Computed values

[HSE06@PBE] Ga2AlAs3 [P3m1], (11-20) surface, 4.0 Å film: computed smallest direct gap = 2.541 eV